Calculated properties

At the r²SCAN+rVV10 level, CaZrSb in P4/nmm, #129 shows an enthalpy of formation of -0.9 eV atom⁻¹.
At the r²SCAN level, Mg₃₁Pd₂Zr₁₅O₆₄ in Pm, #6 shows an enthalpy of formation of -3.1 eV atom⁻¹.
According to r²SCAN, VMo₇Ge₄Si₁₂ in P4/mmm, #123 has an enthalpy of formation of -0.4 eV atom⁻¹.
At the r²SCAN level, K₆Na₃Al₃H₄F₁₄ in Immm, #71 shows an enthalpy of formation of -2.8 eV atom⁻¹.
According to r²SCAN+D4, Sc₆NbTe₇I₇ in R32, #155 has an enthalpy of formation of -1.3 eV atom⁻¹.
According to r²SCAN, Ti₃W₂C₄N in R3̄m, #166 has an enthalpy of formation of -0.9 eV atom⁻¹.
According to r²SCAN+U, ferrous molybdate in P2/c, #13 has an enthalpy of formation of -1.9 eV atom⁻¹. Measurements on FeMoO4 (phase not stated) find a formation enthalpy of -1.855 eV/atom.
According to r²SCAN, Yb₂Zr₄Nb₄C₉ in R3̄m, #166 has an enthalpy of formation of -0.7 eV atom⁻¹.
At the r²SCAN level, BaSr₁₆Zn₇W₈O₄₈ in P1̄, #2 shows an enthalpy of formation of -2.7 eV atom⁻¹.
At the r²SCAN level, LiHfPd2 in I4/mmm shows an enthalpy of formation of -0.6 eV atom⁻¹.
At the r²SCAN level, BaSi(BO₃)₂ in R3̄c, #167 shows an enthalpy of formation of -2.9 eV atom⁻¹.
According to r²SCAN, Re3TcGa2Al2Si4 in P4mm has an enthalpy of formation of -0.5 eV atom⁻¹.